nitrided SiO2 film on the Si(110) substrate, mean line of the regular O atoms inside the amorphous SiO2 in a stack / PBEsol on HSE06 geometries (remark: one small model of the interface) / std. dev. over atoms of the initial-state O 1s BE shift: 0.14 eV
amorphous InGaZnO4 of low density (4.75 g/cm³), O atom (bonded to 2 In and 2 Zn; 3.93 Å from the defect) at interstitial H (charge +1; as a hydroxyl; nearest metals Zn at 2.5 Å, Ga at 2.6 Å, Zn at 2.6 Å, In at 2.6 Å and In at 2.8 Å) / DFT-r2SCAN (remark: not checked against measurements; a learned potential made the glass; without the cell's charged background, about 0.2 eV higher per unit of positive charge; with the core hole its sign may differ) / initial-state O 1s binding energy relative to the average for oxygen in the defect-free film: 0.07 eV / O 1s BE shift (initial state only, same atom, defective minus pristine): 0.18 eV
gas-phase reaction SiH3I → SiH3 + I / a collision-limit estimate on r2SCAN-D4//PBE0-D3(BJ) with Lindemann falloff (remark: not checked against measurements) / log10(k_max / s⁻¹) at 300 °C in 100 Pa N2, with k_max an upper bound on the rate constant: -13.3
neutral aqueous hydrolysis of Si(OH)2F–OSiH3 (a cluster mimicking SiO2) at the Si–O bond, associative reaction in pure water with 3 more waters included explicitly / DLPNO-CCSD(T)/CBS//B3LYP-D4 plus ωB97M-V/SMD solvation (remark: this method missed its lab check) / G_rel of the 4th TS (Si–O bond-breaking step, 25 °C, separated reactants as reference): 60.0 kJ mol⁻¹ / G_rel of the product complex (25 °C, reference: infinitely separated reactants): 26.0 kJ mol⁻¹
Pd adatom on free-standing 1H-WSe2 monolayer with a WSe_3 vacancy cut from the upper face, one W removed with three of its Se neighbours, adsorption site on approach from below / r2SCAN+rVV10 / Bader partial charge of palladium: -0.06 e / Hirshfeld magnetic moment of Pd: 0.00 Bohr magnetons / N↑ − N↓: 0 Bohr magnetons / shortest Pd-Se distance: 2.42 Å / shortest Pd-W distance: 2.70 Å
α-cristobalite SiO2(101) with 4.9 single Si-OH groups per nm², reaction O-H* + SiMe3Cl + pyridine → O-SiMe3* + pyridine·HCl (first ligand exchange), cell cross-section 1.63 nm² parallel to the surface / r2SCAN+rVV10 (remark: not checked against measurements) / co-adsorption energy of both molecules before reaction, negative if bound: -1.42 eV / reaction energy ΔE, separated reactants → separated products: -0.75 eV / reaction energy at the most stable site found, from separated reactants to separated products: -0.84 eV / E_rxn with the gaseous product still adsorbed, relative to the separated reactants: -1.75 eV / desorption energy of the gas-phase product: 0.99 eV
MoO2(CH3C(O)CC(CH3)O)(acac) adsorbed on Mo(110), acac: acetylacetonate / RPBE//rev-vdW-DF2 (remark: the same calculation in rev-vdW-DF2 missed its lab check; close to its periodic image, so may depend on the cell's size) / formation energy taking Mo(s), CH4(g), H2O(g) and H2(g) as the reference states: 10.17 eV
La+Ta co-substituted Hf0.5Zr0.5O2 with the tetragonal P42/nmc structure (cation-site fractions: 6.25% La, 6.25% Ta), epitaxial constraint: polar phase (001), biaxial strain 0%, orientation of lowest energy for this phase, 1 SQS, Hf14Zr14La2Ta2O64 / r2SCAN+rVV10 (remark: this method missed its lab check; the tetragonal cell is distorted, and is tetragonal only on average) / mean static relative permittivity at constant strain: 55.9 / out-of-plane static permittivity at fixed strain, fourfold axis in plane: 68.7 / minimum principal static dielectric constant (clamped, constant strain): 20.5 / second-largest principal static permittivity at constant strain: 61.3 / ε_max^S (static, largest principal value): 85.9
bare monoclinic HfO2(-111) substrate, ordered monolayer of the amine C10H6F17N (R-NH2 → RNH2*, R = 1H,1H,2H,2H-perfluorodecyl), areal density 2.29 nm⁻², 1-molecule supercell / rev-vdW-DF2 / number of tail bonds in the gauche conformation: 0 per cell / number of adsorbate–surface bonds averaged over the molecules: 1 per molecule / bond distance between the adsorbate N and the surface Hf: 2.37 Å
Sn-site S in free-standing 1T-SnS2 single layer / r2SCAN+rVV10 with spin–orbit coupling (remark: such values missed their lab check) / (0/-1) CTL above the VBM: 2.03 eV / (0/-1) CTL below the CBM: -0.08 eV / Fermi-level position of the 0/-1 charge-state transition, with the vacuum level as zero: -5.08 eV / (-1/-2) CTL above the VBM: 2.56 eV / (-1/-2) CTL below the CBM: -0.60 eV / Fermi-level position of the -1/-2 charge-state transition, with the vacuum level as zero: -4.55 eV
polar orthorhombic (Pca21) HfO2 with In on 6.25% of the cation sites and Nb on 6.25% of the cation sites, stress-free, one quasi-random Hf28In2Nb2O64 cell / DFT-PBEsol (remark: not checked against measurements) / ⟨ε_∞⟩: 5.27
CH3CH(CH3)OH on the (0001) surface of ruthenium / detailed balance with unit sticking on r2SCAN+rVV10//rev-vdW-DF2 (remark: the same calculation in rev-vdW-DF2 missed its lab check on binding energies) / base-10 logarithm of the desorption rate constant in s⁻¹ at 200 °C: 5.3 / base-10 logarithm of the desorption rate constant in s⁻¹ at 300 °C: 7.2 / base-10 logarithm of the desorption rate constant in s⁻¹ at 400 °C: 8.5
gaseous HfCl, name: hafnium monochloride / ωB97M-V//ωB97X-D3(BJ) (remark: not a one-electron transition, so may not be a spectrum's first strong band) / E(anion//anion) − E(anion//neutral): -0.09 eV
NH2 adsorbed on Si(100)-(2×1), with one H on each dimer atom, coverage 0.85 per nm², intact / r2SCAN+rVV10 (remark: not checked against measurements; at best metastable, as a reacted form is lower in r2SCAN+rVV10; a bond of the surface opens) / adsorption energy E_ads (negative = exothermic): -1.69 eV
Co(0001) with one in four surface atoms substituted by Cu / r2SCAN+rVV10 (remark: the added element's arrangement is assumed) / workfunction: 4.99 eV
SiCl4 adsorbate on the Ti-terminated face of bare TiN(111), molecularly adsorbed at 1.08 per nm² / r2SCAN+rVV10 (remark: this method missed its lab check; the slab's magnetism is unchecked; the slab's magnetism is probably much exaggerated; at best metastable, as a reacted form is lower in r2SCAN+rVV10) / adsorption energy E_ads (negative = exothermic): -0.84 eV